Simulation summary

tantalum carbide Ta3C2 (R-3m), (11-20) face, 9.4 Å film / r²SCAN / average nearest-neighbor distance: 2.122 Å / distance between the top and bottom atomic planes of the slab: 7.772 Å / shortest nearest-neighbor distance: 2.053 Å
Sr3RuC4 (C2/m), (010) surface, 7.5 Å film / r²SCAN / average nearest-neighbor distance: 1.865 Å / distance between the top and bottom atomic planes of the slab: 6.666 Å / shortest nearest-neighbor distance: 1.279 Å
Ta4VMo (P4/mmm), (101) surface, 12.1 Å film / r²SCAN / average nearest-neighbor distance: 2.680 Å / distance between the top and bottom atomic planes of the slab: 10.88 Å / shortest nearest-neighbor distance: 2.577 Å
Hf-Pd-Cu compound HfPd5Cu2 (I4/mmm), (1 0 0) face, 6.0 Å film / r²SCAN / average nearest-neighbor distance: 2.613 Å / distance between the top and bottom atomic planes of the slab: 4.069 Å / shortest nearest-neighbor distance: 2.551 Å
Ba-Sn compound Ba3Sn2 (P4_32_12), (1 0 0) face, 9.8 Å film / r²SCAN / average nearest-neighbor distance: 3.298 Å / distance between the top and bottom atomic planes of the slab: 9.178 Å / shortest nearest-neighbor distance: 2.956 Å
Ba-Sn-Bi compound Ba2SnBi2 (P4/mbm), (1 0 0) face, 12.6 Å film / r²SCAN / average nearest-neighbor distance: 3.293 Å / distance between the top and bottom atomic planes of the slab: 11.12 Å / shortest nearest-neighbor distance: 3.029 Å
Ni4Au2Sn7 (C2/m), (001) surface, 8.2 Å film / r²SCAN / average nearest-neighbor distance: 2.556 Å / distance between the top and bottom atomic planes of the slab: 6.942 Å / shortest nearest-neighbor distance: 2.511 Å
Rh-Ag-Zn compound RhAg3Zn4 (P4/mmm), (1 1 0) face, 6.5 Å film / r²SCAN / average nearest-neighbor distance: 2.646 Å / distance between the top and bottom atomic planes of the slab: 4.474 Å / shortest nearest-neighbor distance: 2.492 Å